First-principles data

formula & system & method & remark & theoretical strength σ$_{th}$ (maximum normal stress in tension) [GPa] \\
\hline
substitutional tungsten impurity at the Σ5 (210)[001] symmetric tilt grain boundary in face-centered cubic copper & GB area per W atom 0.14 nm², pulled perpendicular to the GB at 0 K with Poisson contraction suppressed, GBs spaced 12 Å apart in a 30-site bicrystal of minimum transverse size 3.6 Å & r2SCAN meta-GGA & not checked against measurements; usually a few % past an instability & 22.1 \\